Calculated properties

Task: estimate the optB88-vdW result for Au substituting for Ni in Cr3Ni (Pm-3n) (1 in 8).
Answer: near-Fermi-level density of states (DOS, window half-width ≈ 0.4 eV) 1.380 states/eV per atom

Q: What does r2SCAN give for a neutral Al interstitial in Sc2Ga5Al (Pbam) (32-atom cell)?
A: The near-Fermi-level density of states (DOS, window half-width ≈ 0.4 eV) is 0.381 states/eV per atom.

Task: estimate the SCAN+rVV10 result for a manganese substitutional on aluminum (Mn_Al) in AlV3 (Pm-3n) (1-in-8 replacement).
Answer: near-Fermi-level density of states (DOS, window half-width ≈ 0.4 eV) 1.268 states/eV per atom, degree of spin polarisation around EF -3.62 %, net spin magnetization integrated over the cell 5.267 μ_B and largest single-site spin moment (m_max) 1.167 μ_B

Q: What does PBEsol give for Mn2Rh9Cu (P4/mmm)?
A: The near-Fermi-level density of states (DOS, window half-width ≈ 0.4 eV) is 1.228 states/eV per atom, the degree of spin polarisation around EF is 27.67 % and the largest single-site spin moment (m_max) is 2.447 μ_B.

Q: What does HSE06 give for a neutral missing germanium atom (VGe) in Ru2GeSn (P4/mmm) (32-atom supercell)?
A: The near-Fermi-level density of states (DOS, window half-width ≈ 0.4 eV) is 0.237 states/eV per atom.

Q: What does WC give for Pd2Ni3Fe3 (Cmmm)?
A: The near-Fermi-level density of states (DOS, window half-width ≈ 0.4 eV) is 0.815 states/eV per atom, the degree of spin polarisation around EF is -57.64 % and the largest single-site spin moment (m_max) is 2.912 μ_B.

Task: estimate the r2SCAN+rVV10+SOC result for a neutral missing gold atom (Va_Au) in AuIrV6 (Pm-3) (32-atom supercell).
Answer: near-Fermi-level density of states (DOS, window half-width ≈ 0.4 eV) 1.051 states/eV per atom

Q: What does r2SCAN+rVV10 give for MnCrVGe (F-43m) (remark: doubtful)?
A: The near-Fermi-level density of states (DOS, window half-width ≈ 0.4 eV) is 0.503 states/eV per atom, the degree of spin polarisation around EF is -86.76 % and the largest single-site spin moment (m_max) is 1.792 μ_B.